Simulation summary

Task: estimate the PBEsol result for a (10$\bar{1}$0) surface slab of InN (approx. thickness 12 Å, Al instead of the outermost In).
Answer: E$_{vac}$ − E$_{VBM}$ 5.23 eV

Q: What does PBE+D3(BJ)+SOC give for the (110) face of zinc-blende MgSe (d$_{slab}$ = 6.3 Å)?
A: The calculated energy gap is 2.62 eV.
Experimentally, bulk MgSe (zincblende, F-43m) has a band gap of 4.0 eV.

Q: What does PBE+D3(BJ) give for a sheet of rhombohedral SbI3 (R-3) (2 layers)?
A: The E$_{vac}$ − E$_{CBM}$ is 3.92 eV.

Q: What does PBE give for tetragonal Zr$_2$Zn (I4/mmm)?
A: The lattice parameter a is 3.288 Å, the unit-cell parameter c is 11.40 Å, the crystal density is 6.678 g/cm3, the mean NN distance is 2.933 Å and the shortest nearest-neighbor distance is 2.933 Å.
As measured, it has a = 3.3, c = 11.26 Å (MoSi2 type).

Task: estimate the PBEsol result for tetragonal ordered Mg$_{0.5}$Zn$_{0.5}$O (P4/mmm) (-1.5% biaxial strain in the (001) plane).
Answer: calculated widest DOS gap near the Fermi level E$_F$ 1.661 eV and calculated highest occupied to lowest unoccupied eigenvalue gap 1.661 eV
In the lab, Mg0.5Zn0.5O (alloy) shows a band gap of 4.5 eV (film, metastable solid solution).

Task: estimate the PBE+U result for H4Pb2CuO4BrCl (P4mm).
Answer: largest atomic spin magnetic moment 0.707 μB

Q: What does PW91 give for the (111) surface of fluorite-type PtAl2 (Fm-3m) (3.4 Å film)?
A: The E$_{vac}$ − E$_F$ is 4.24 eV.

Q: What does rVV10 give for orthorhombic CoCrS$_2$Br$_2$ (Pmm2) (remark: doubtful)?
A: The average DOS within approximately ±0.2 eV of the Fermi level is 0.192 states/eV per atom and the DOS spin polarization near E$_F$ is 47.81 %.

Task: estimate the r2SCAN+D3(BJ)-ATM result for Ga substituting for Ge in TiGeSi (F222) (1 in 12).
Answer: average DOS within approximately ±0.4 eV of the Fermi level 0.368 states/eV per atom

Q: What does PBEsol give for the (11$\bar{2}$0) face of rhombohedral Li$_3$InGa (R3m) (d$_{slab}$ = 9.0 Å)?
A: The E$_{vac}$ − E$_F$ is 3.85 eV.

Task: estimate the PBEsol result for Pd2Ga9Pb (P1) (close pair) (remark: doubtful).
Answer: average DOS within approximately ±0.4 eV of the Fermi level 0.292 states/eV per atom

Q: What does PBE give for the (001) surface of Al2SiO5 (Cmcm) (13.6 Å film) (remark: doubtful: it includes the strain energy of another functional's geometry)?
A: The surface energy is 1.42 J m⁻².

Q: What does LDA give for a two-dimensional crystal of monoclinic ZrSnS$_2$Se$_2$ (P2/m) (1L nanosheet)?
A: The cleaving energy is 0.25 J m⁻².

Task: estimate the PBEsol result for the (11$\bar{2}$0) face of rhombohedral PdAu (R$\bar{3}$m) (d$_{slab}$ = 4.2 Å).
Answer: mean NN distance 2.712 Å, film thickness (nucleus to nucleus) 2.772 Å and shortest nearest-neighbor distance 2.604 Å

Task: estimate the PBE+D3 result for a two-dimensional crystal of Al$_3$BN$_4$.
Answer: highest phonon frequency at q = 0 for the cell used in the calculation 1034 cm⁻¹

Task: estimate the PBE result for the (11$\bar{2}$0) face of trigonal Ga$_3$SbAs$_2$ (P3m1) (d$_{slab}$ = 8.4 Å).
Answer: E$_{vac}$ − E$_{CBM}$ 3.92 eV